Calculated properties

## a-InGaZnO (In:Ga:Zn = 5:1:6), Zn atom (bonded to 4 O and 1 H; to 4 O without the defect; 1.77 Å from the defect) at interstitial H (charge -1; as H on metal; nearest metals Zn at 1.7 Å, Zn at 1.7 Å, Zn at 1.8 Å, In at 2.9 Å and Zn at 3.3 Å)
r2SCAN results
remark: such values missed their lab check; a learned potential made the glass; usually not the lowest form at this charge; includes a lasting rearrangement of the glass
electric quadrupole interaction constant C_Q(⁶⁷Zn): 28.6 MHz
ηQ: 0.61

## a-InGaZnO4 (low density, 5.24 g/cc), Zn atom (neighbours O at 1.97, 2.00 and 2.03 Å; H at 1.66 Å; nearest metal Zn at 2.80 Å; 1.66 Å from the defect) at interstitial H (charge -1; as H on metal; nearest metals Zn at 1.7 Å, Zn at 1.8 Å, Ga at 3.3 Å, In at 3.5 Å and In at 3.6 Å)
r2SCAN results
remark: such values missed their lab check; a learned potential made the glass; usually not the lowest form at this charge; includes a lasting rearrangement of the glass
electric quadrupole interaction constant C_Q(⁶⁷Zn): -12.9 MHz
ηQ: 0.24

## amorphous In-Zn mixed oxide with a molar In-to-Zn ratio of 1:3, Zn atom (bonded to 4 O; 2.87 Å from the defect) at interstitial H (charge -1; as H on metal; nearest metals Zn at 1.6 Å, Zn at 1.9 Å, In at 2.7 Å, Zn at 2.9 Å and Zn at 2.9 Å)
r2SCAN results
remark: such values missed their lab check; a learned potential made the glass; usually not the lowest form at this charge; includes a lasting rearrangement of the glass
electric quadrupole interaction constant C_Q(⁶⁷Zn): 18.9 MHz
ηQ: 0.28

## amorphous In-Ga-Zn oxide (In:Ga:Zn = 2:1:2), Zn atom (bonded to 5 O; 3.84 Å from the defect) at an O vacancy holding one H (charge +1; as H on metal; the missing O was bonded to 1 In, 1 Ga and 1 Zn; nearest metals Ga at 1.8 Å, Zn at 1.9 Å, In at 2.2 Å, In at 3.5 Å and Ga at 3.5 Å)
HSE06 on r2SCAN geometries results
remark: such values missed their lab check; a learned potential made the glass
electric quadrupole interaction constant C_Q(⁶⁷Zn): 6.7 MHz

## a-InGaZnO (In:Ga:Zn = 5:1:3), Zn atom (bonded to 4 O; 3.87 Å from the defect) at an O vacancy (charge 0; the missing O was bonded to 3 In and 1 Zn; nearest metals In at 1.7 Å, In at 1.9 Å, Zn at 2.2 Å, In at 2.7 Å and In at 3.5 Å)
LAK on r2SCAN geometries results
remark: such values missed their lab check; a learned potential made the glass
electric quadrupole interaction constant C_Q(⁶⁷Zn): 18.2 MHz

## a-InGaZnO (In:Ga:Zn = 2:1:1), Zn atom (bonded to 3 O; to 4 O without the defect; 3.50 Å from the defect) at an O vacancy holding one H (charge -1; as H on metal; the missing O was bonded to 2 In and 1 Ga; nearest metals Ga at 1.5 Å, In at 1.7 Å, In at 2.3 Å, Ga at 3.8 Å and In at 3.9 Å)
r2SCAN results
remark: such values missed their lab check; a learned potential made the glass; metals trap two of the electrons, and in HSE06 such forms are almost never as stable as charge +1
electric quadrupole interaction constant C_Q(⁶⁷Zn): 48.2 MHz
ηQ: 0.74

## a-InGaZnO (In:Ga:Zn = 4:2:3), Zn atom (bonded to 5 O; 3.13 Å from the defect) at interstitial H (charge +1; as a hydroxyl; nearest metals Ga at 2.5 Å, In at 2.5 Å, In at 2.6 Å, Ga at 2.7 Å and In at 2.8 Å)
LAK on r2SCAN geometries results
remark: such values missed their lab check; a learned potential made the glass
electric quadrupole interaction constant C_Q(⁶⁷Zn): -18.6 MHz

## amorphous In-Zn mixed oxide with a molar In-to-Zn ratio of 1:1, Zn atom (bonded to 4 O at 1.99 to 2.04 Å), melt-quench model no. 2, without defects
LAK on r2SCAN geometries results
remark: such values missed their lab check; a learned potential made the glass
electric quadrupole interaction constant C_Q(⁶⁷Zn): 15.8 MHz

## a-InGaZnO (In:Ga:Zn = 1:1:2), Zn atom (bonded to 4 O at 1.91 to 2.09 Å), melt-quench model no. 3, without defects
LAK on r2SCAN geometries results
remark: such values missed their lab check; a learned potential made the glass
electric quadrupole interaction constant C_Q(⁶⁷Zn): -22.9 MHz

## a-InGaZnO (In:Ga:Zn = 1:3:6), Zn atom (bonded to 4 O; 3.57 Å from the defect) at an O vacancy holding two H (charge 0; as two H on metals; the missing O was bonded to 1 Ga and 3 Zn; nearest metals Ga at 1.9 Å, Zn at 2.0 Å, Zn at 2.0 Å, Zn at 2.3 Å and Ga at 3.4 Å)
HSE06 on r2SCAN geometries results
remark: such values missed their lab check; a learned potential made the glass
electric quadrupole interaction constant C_Q(⁶⁷Zn): -17.6 MHz

## amorphous In-Ga-Zn oxide (In:Ga:Zn = 2:1:3), Zn atom (bonded to 4 O; 2.99 Å from the defect) at an O vacancy holding two H (charge +2; as one H on metal and a hydroxyl; the missing O was bonded to 1 In and 3 Zn; nearest metals Zn at 1.7 Å, Zn at 2.2 Å, Zn at 2.2 Å, In at 2.5 Å and Zn at 3.0 Å)
HSE06 on r2SCAN geometries results
remark: such values missed their lab check; a learned potential made the glass; the sign means little, as η is near 1
electric quadrupole interaction constant C_Q(⁶⁷Zn): -18.7 MHz

## amorphous In-Ga-Zn oxide (In:Ga:Zn = 1:1:4), Zn atom (bonded to 5 O; 3.52 Å from the defect) at interstitial H (charge -1; as H on metal; nearest metals Ga at 1.5 Å, Ga at 2.3 Å, Zn at 2.5 Å, Zn at 3.0 Å and Ga at 3.1 Å)
HSE06 on r2SCAN geometries results
remark: such values missed their lab check; a learned potential made the glass; usually not the lowest form at this charge
electric quadrupole interaction constant C_Q(⁶⁷Zn): 27.1 MHz

## a-InGaZnO (In:Ga:Zn = 3:1:2), Zn atom (bonded to 4 O and 1 H; to 4 O without the defect; 2.16 Å from the defect) at interstitial H (charge -1; as H on metal; nearest metals Ga at 1.7 Å, In at 1.9 Å, Zn at 2.2 Å, Ga at 3.0 Å and In at 3.4 Å)
r2SCAN results
remark: such values missed their lab check; a learned potential made the glass; the structure isn't a minimum in HSE06; usually not the lowest form at this charge
electric quadrupole interaction constant C_Q(⁶⁷Zn): 24.0 MHz
ηQ: 0.87

## amorphous In-Ga-Zn oxide (In:Ga:Zn = 1:2:1), Zn atom (neighbours O at 1.93, 1.99, 2.05 and 2.08 Å; nearest metal Ga at 2.88 Å; 2.45 Å from the defect) at interstitial H (charge +1; as a hydroxyl; nearest metals Ga at 2.4 Å, Ga at 2.4 Å, Zn at 2.4 Å, Ga at 2.7 Å and Zn at 2.8 Å)
LAK on r2SCAN geometries results
remark: such values missed their lab check; a learned potential made the glass
electric quadrupole interaction constant C_Q(⁶⁷Zn): -18.5 MHz
ηQ: 0.78

## a-InGaZnO (In:Ga:Zn = 1:3:2), Zn atom (bonded to 4 O at 1.87 to 2.13 Å), melt-quench model no. 3, without defects
LAK on r2SCAN geometries results
remark: such values missed their lab check; a learned potential made the glass
electric quadrupole interaction constant C_Q(⁶⁷Zn): 29.6 MHz

## a-InGaZnO (In:Ga:Zn = 3:1:1), Zn atom (bonded to 4 O; to 5 O without the defect; 2.43 Å from the defect) at an O vacancy holding one H (charge +1; as H on metal; the missing O was bonded to 1 In and 3 Zn; nearest metals Zn at 2.0 Å, Zn at 2.1 Å, Zn at 2.4 Å, In at 2.5 Å and In at 3.0 Å)
LAK on r2SCAN geometries results
remark: such values missed their lab check; a learned potential made the glass
electric quadrupole interaction constant C_Q(⁶⁷Zn): -19.8 MHz